DFT results

m-HfO2, point defect Mg_Hf, net spin 1 μB at charge +1 and 0 μB at charge 0 by HISS (remark: the same atoms are lower as another defect; from an extrapolated curve; such values missed their lab check) → Franck–Condon energy EFC in final charge state +1, from the ground-state geometry of initial charge state 0 1.50 eV, S (q = +1, from the q = 0 geometry) 40